DFT-r2SCAN run on Ir2CoNiAl4 (P4mm) finished: elastic constant C13 = 145.4 GPa, elastic constant C33 = 304.5 GPa, elastic constant C44 = 140.8 GPa, maximum local spin moment = 0.901 μ_B, Hill-averaged Poisson ratio = 0.255, polycrystalline P-wave velocity = 6.066 km/s
DFT-PBEsol run on FeNi2Se4 (C2/m, monoclinic), spiral magnetic structure, 120° turn angle finished: electronic density of states near the Fermi level (within about 0.4 eV) = 0.796 states/eV per atom, maximum local spin moment = 0.650 μ_B, energy relative to the FM-initialized state = 7.267 meV per Fe atom
DFT-r2SCAN run on FePt2Mn6 (C2/m, monoclinic) (remark: not the ground state) finished: magnetization M = 3.0 Bohr magnetons per atom
r²SCAN+rVV10 run on Ge2Ga2Te5 (P-3m1, trigonal) finished: lattice constant a = 4.084 angstrom, lattice constant c = 16.75 angstrom, density = 6.334 g/cm^3, mean NN distance = 2.815 angstrom, shortest Ge nearest-neighbour distance = 2.882 angstrom, longest Ge–neighbour distance in the first coordination sphere = 2.947 angstrom